{"compound": "EuIr2B2", "space_group": "Fddd", "method": "DFT-r2SCAN", "density of states at the Fermi energy [per eV per atom]": 0.36}